When SiH3 adsorbed on silicon-terminated RhSi(011) with the MnP structure (lattice axes b < a < c) and a precoverage of 12.6 Si per nm² (simulation cell of 1.58 nm² in the surface plane) is calculated with r2SCAN+rVV10//rev-vdW-DF2 (remark: the same calculation in rev-vdW-DF2 missed its lab check on clean surfaces; the search may have missed a lower arrangement of the layer), the formation energy (against SiH4(g) and H2(g)) is -0.74 eV. We ran r2SCAN+rVV10 on a vacuum-separated ZrO2 (100) slab containing 6 cation planes and constructed from the non-centrosymmetric orthorhombic structure (space group Pca2_1) (c-polar, 1×2 surface cell (51 Å²), clean faces, 1 Al_Zr + 1 F_O, both at the outermost cation layer) (remark: not checked against measurements; the doped film is only metastable) and found that its mean change on doping in the bond vectors of cation layer 1 (counted from the face near the dopants) is 0.36 Å, its mean change on doping in the bond vectors of cation layer 2 (counted from the face near the dopants) is 0.20 Å, its mean change on doping in the bond vectors of cation layer 3 (counted from the face near the dopants) is 0.08 Å, its mean change on doping in the bond vectors of cation layer 4 (counted from the face near the dopants) is 0.04 Å, its mean change on doping in the bond vectors of cation layer 5 (counted from the face near the dopants) is 0.02 Å and its mean change on doping in the bond vectors of cation layer 6 (counted from the face near the dopants) is 0.01 Å. When an Al atom (in C3H8AlO2; bonded to 2 O, and to 2 O of the surface) of the adsorbed product of the step O-AlMe(OiPr)* + H2O → O-Al(OH)(OiPr)* + CH4 (earlier: AlMe2(OiPr) monomer binds at O-H and loses Me as CH4) on hydroxylated hexagonal La2O3(0001) with a surface OH concentration of 10.0 × 10¹⁴ cm⁻² (surface concentration Γ = 0.83 nm⁻²) is calculated with r2SCAN ΔSCF on r2SCAN+rVV10 geometries (remark: not checked against measurements; one of several forms of this termination; the surface is metastable, as it has a lower form; the product may have lower forms; a little less sure, as it converged slowly), the core-level Al 2p3/2 binding-energy shift (relative to Al bonded to O and 2 C in gaseous AlMe2(OiPr)) is -2.22 eV and the final-state (screening) part of the Al 2p3/2 shift (relative to Al bonded to O and 2 C in gaseous AlMe2(OiPr)) is -1.00 eV. When an O atom (neighbours Ga at 1.94 Å (which has 4 O), In at 2.22 Å (5 O), In at 2.22 Å (5 O), In at 2.30 Å (6 O); 1.67 Å from the defect) at an O vacancy (charge +2; the missing O was bonded to 2 In, 1 Ga and 1 Zn; nearest metals In at 2.0 Å, Ga at 2.1 Å, In at 2.6 Å, Zn at 2.8 Å and Zn at 3.2 Å) in amorphous In-Ga-Zn-O (In:Ga:Zn = 3:1:2) is calculated with HSE06 on r2SCAN geometries (remark: such values missed their lab check; a learned potential made the glass; includes a lasting rearrangement of the glass; the sign means little, as η is near 1), the quadrupole coupling C_Q of ¹⁷O is 2.20 MHz and the field-gradient asymmetry η is 0.91. We ran B3LYP-D4/C-PCM on the first intermediate in the aqueous cleavage of the Si-O bond of Si-OH at a corner of the cage Si4O6, whose other corners bear H (a cluster model of SiO2) by water (helped by H3PO4) (3 further explicit waters, etchant at 1 mol/L, associative path; at this point: adduct) and found that its Si-O distance (bond to the leaving group) is 1.652 Å. We ran ωB97M-V/SMD//B3LYP-D4 on the aqueous cleavage of the Si-N bond of Si(NH2)2(OH)-N(SiH3)2 (a cluster model of silicon nitride) by H2F3⁻ (3 further explicit waters, etchant at 1 mol/L, associative path) (remark: this method missed its lab check) and found that its Gibbs energy of the reactant complex relative to the separated reactants (25 °C) is -1.7 kJ/mol, its Gibbs energy of the first transition state relative to the separated reactants (Si-F forms and H transfer, 25 °C) is 31.5 kJ/mol, its Gibbs energy of the first intermediate relative to the separated reactants (adduct, 25 °C) is -28.4 kJ/mol, its Gibbs energy of the second transition state relative to the separated reactants (2 H transfers, 25 °C) is -6.0 kJ/mol, its Gibbs energy of the second intermediate relative to the separated reactants (adduct, 25 °C) is -36.6 kJ/mol and its Gibbs energy of the third intermediate relative to the separated reactants (adduct, 25 °C) is -88.8 kJ/mol. We ran HSE on a technetium-on-gallium substitution in GaP (charge -1, spin 1/2, about C3v symmetry, nucleus: Ga with 4 P at 2.37 Å, 3.81 Å from the atom with the most spin, mean of 6 alike) (remark: the isotropic part lacks core polarization) and found that its principal ⁶⁹Ga hyperfine value (smallest in size) is 24.2 MHz, its principal ⁶⁹Ga hyperfine value (middle in size) is 24.8 MHz and its principal ⁶⁹Ga hyperfine value (largest in size) is 27.6 MHz. When a free-standing 0.56 nm diameter [2-1-10] nanowire of Cu2Al3 in P-3m1 (7 atoms per repeat, as Al4Cu3) is calculated with PBEsol on rescaled r2SCAN geometries, the density of states at the Fermi level is 0.287 states/(eV atom).